Computed values

| Compound | Symmetry | System | Theory | Remark | Result |
|---|---|---|---|---|---|
| Ca₃CdO₈ | R-3, #148 | - | HSE06 | - | E_form -1.59 eV per atom |
| Sr3SiO | Pnma | La on Sr's site | derived from HSE06, and from a hydrogen-like model (on r2SCAN+rVV10's band mass), and from the study of a defect (r2SCAN+rVV10, against HSE06's band edges) | - | formation energy of the ionised lanthanum dopant for a Fermi level at the conduction band edge 0.36 eV |
| Mg₅Pb₅Ag₈Li₂S₂₀ | I-4, #82 | - | r2SCAN+rVV10 | - | shear modulus μ 33 GPa; Young modulus 85 GPa |
| Ir₃Rh₂NiW₂ | Amm2, #38 | (1 0 0) face, no spin | r2SCAN | - | surface energy 2.67 J/m2 |
| InScAgNaO₄ | P2₁/m, #11 | Cd-for-In substitution (CdIn) | the study of a defect (r2SCAN, against HSE06's band edges) | - | mid-gap defect formation energy in the most favourable chemical-potential limit 0.08 eV |
| Be₂CaN₂ | P2₁/c, #14 | - | HSEsol | - | calculated electronic band gap 3.13 eV |
| CrLiF₆ | Pna2₁, #33 | (2 1 1) face | r2SCAN+U+rVV10 | perhaps lowered by a distortion | surface energy 0.28 J/m2 |
| Mg₈Bi₂O₁₁ | P-1, #2 | - | r2SCAN+U | - | shear modulus μ 75 GPa; Young modulus 179 GPa |
| Li3Zr2Ir4Te12 | P2/m | - | a learned potential, at 300 K with vibrations, on a structure that the potential relaxed and DFT didn't | - | V(300 K) from an ML potential including phonons 24.41 Å3/atom |
| Fe₅Ge₂B | I4/mcm, #140 | - | r2SCAN | the magnetic order is undecided | maximum local moment m_max 2.40 μ_B; volume magnetization μ_0M 1.43 T; magnitude of the spin polarisation of the Fermi-level density of states 45 %; energy by which FM order is favored over the best competing order 1 meV per magnetic atom |
| Sn₂O₃ (tin sesquioxide) | Pca2₁, #29 | - | HSE06 | - | calculated direct gap E_g^dir 2.74 eV; calculated electronic band gap E_g with SOC included 2.34 eV |
| MgTlLiNaSbSe₄ | R3m, #160 | - | r2SCAN | - | D_calc 4.99 g/cm3; formation energy with respect to competing phases 39 meV per atom; cohesive energy per atom 3.06 eV per atom |
| PtNi₃Mg₂ | R-3m, #166 | neutral Mg monovacancy (VMg) | r2SCAN | - | change in net magnetic moment per vacancy 0.24 μ_B |
| TiSc₄Ge₃ | P-31m, #162 | (11-22) face | r2SCAN | - | work function 3.69 eV |
| Be₂TeSe | Pna2₁, #33 | - | a search for surface states (r2SCAN+rVV10) | may differ on a face or cut of like energy | surface band gap (semilocal DFT) 2.78 eV |
| lanthanum dititanate pyrochlore | - | - | TASK | - | calculated E_g,dir^TASK − E_g,fund^TASK 0.00 eV |
| Ag24TcSb7O31F | P1 | - | r2SCAN | - | V/N 13.9 Å3/atom |
| Na₃SeS₂ | P-62m, #189 | - | HSE06 | - | calculated electronic band gap 1.14 eV |
| TiNi15Si4 | P4/mmm | (001) surface, no spin | r2SCAN | - | surface energy 2.60 J/m2 |
| CuLi₃S₂ | I-42d, #122 | Ni-for-Cu substitution (NiCu) | r2SCAN, against HSE06's band edges | - | position of the defect's donor level below E_CBM 2.38 eV; E_A − E_V 2.39 eV; deepest defect energy level (above the VBM or below the CBM, whichever is closer) 0.96 eV; acceptor PL peak energy 2.09 eV; classical capture barrier height in the configuration coordinate diagram 3.78 eV |
| HgAs₂O₆ | P-31m, #162 | (10-12) face | r2SCAN | - | surface energy 0.64 J/m2 |
| Ca₂TeS | R-3m, #166 | - | HSE06 | - | calculated direct gap E_g^dir 3.12 eV; calculated electronic band gap E_g with SOC included 1.86 eV |
| In₂Ba₆O₉ | I4/m, #87 | start: r²SCAN | GW (G0W0 from r2SCAN) | - | calculated electronic band gap 4.31 eV |
| CsIrS₂O₈ | P-1, #2 | - | HSE06 | - | calculated electronic band gap 4.06 eV |
| FeB | Pnma | - | r2SCAN | - | V/N 8.1 Å3/atom |
| Sc₂BiBa₄O₆ | I4/mmm, #139 | - | r2SCAN | - | V/N 20.1 Å3/atom |
| Os₅Ti₃Ge₂ | R-3m, #166 | (11-23) face | r2SCAN | may be polar | surface energy 2.89 J/m2 |
| RhInSn | Fmmm | - | r2SCAN | - | net spin moment 0.00 μ_B/atom |
| AlSc₃C₃ | Pnma, #62 | - | HSE06 | - | calculated direct gap E_g^dir 0.65 eV |
| MgCoSi | Pnma | (101) surface | RPBE | on (101), next to Co, Mg and Si | activation barrier E_a for dissociating gaseous N₂ on the surface, calculated with the RPBE functional 1.53 eV; activation barrier E_a for N₂(ads) dissociation calculated with the RPBE functional 1.98 eV; N₂ dissociation TS energy (RPBE) 1.53 eV; dissociative chemisorption energy of N₂ with fragments on neighbouring sites at the RPBE level 0.91 eV |
| ZrIr | Pnma | (211) surface | r2SCAN | - | work function 4.00 eV |
| Bi₂P₃N₇ | P-42₁m, #113 | - | r2SCAN | with spin-orbit coupling | formation energy with respect to competing phases 126 meV per atom |